At the HSE06 level, Sn on Ga's site with added H near the interface of amorphous HfO2 on amorphous InGaZnO4 (2.4 Å into the amorphous InGaZnO4 from interface 2) (remark: one site in one model) shows a total spin magnetization in charge state +2 of 0.00 Bohr magnetons. At the detailed balance with unit sticking on RPBE//rev-vdW-DF2 level, CH3CH(CH3)NCHCHNC(CH2)CH3* on Al-terminated NiAl(100) (remark: the same calculation in rev-vdW-DF2 missed its lab check on binding energies) shows a common logarithm of the desorption rate coefficient k_des in s⁻¹ at 200 °C of -8.3, a common logarithm of the desorption rate coefficient k_des in s⁻¹ at 300 °C of -3.1 and a common logarithm of the desorption rate coefficient k_des in s⁻¹ at 400 °C of 0.5. According to r2SCAN+rVV10, an isolated slab with 6 metal-atom layers built from bulk P21/c ZrO2 in the (111) orientation (bare surfaces, 1 Ti at Zr sites per 49 Å² cell, dopants in the surface cation layer) (remark: not checked against measurements) has an E_sol (from rutile TiO2, releasing m-ZrO2) of 0.093 eV per Ti and an E_vac offset change vs. undoped film (dopant-side face − far face) of 0.30 eV. At the r2SCAN+rVV10 level, the reaction Ti-O + CH3OH → Ti-OCH3 + H-O of one molecule with one Ti-O bond in amorphous TiO2 (at one 1.95 Å bond picked as typical, with the attacked Ti bonded to 6 O, and the leaving O to 3 Ti at angles of 107° and 135° to the bond) (remark: barely checked against measurements; a learned potential made the glass; other bonds change too; probably about 0.2 eV too low, to judge by coupled cluster on molecules; the search is unsure in glasses with a metal; includes the molecule's move from another atom, where it may react more easily; the attacked bond doesn't fully break; a higher saddle may lie on the way) shows an activation barrier ΔE‡ referenced to the molecule's most stable precursor state at the bond of 0.97 eV.